DFT results

When the gas-phase dissociation MoCl3(OtBu) → MoCl2(OtBu) + Cl is calculated with B2GP-PLYP-D3(BJ)//ωB97X-D3(BJ) (remark: not checked against measurements), the BDE(0 K) is 3.50 eV.